DFT results

PBEsol on HSE06 geometries gives a H<sub>i</sub>-O<sub>i</sub> pair in m-zirconium(IV) oxide (charge 0, spin 1/2, about C1 symmetry, nucleus: Zr with 7 O at 2.04 to 2.30 Å, 2.22 Å from the atom with the most spin) (remark: this charge is never the stable one; the isotropic part is numerically unsure by about 3 MHz; the isotropic part lacks core polarization) an isotropic ⁹¹Zr HFCC of 6.55 MHz.